## (2×2) oxygen-covered Ru(0001) surface (¼ ML in threefold hcp sites), reaction [C4H9S]* + HfCl4 → Cl* + [C4H9S]HfCl3* at a full inhibitor layer of butanethiol (bound by BuSH → C4H9S* + ½ H2; 5.7 per nm²), less one molecule per cell,, 1.76 nm² cell
r2SCAN+rVV10 results
remark: the reference layer relaxed to a lower form
transition-state Hf–S distance (reacting atoms): 3.19 Å
transition-state Hf–Cl distance (reacting atoms): 4.12 Å
transition-state Cl–Ru distance (reacting atoms): 3.53 Å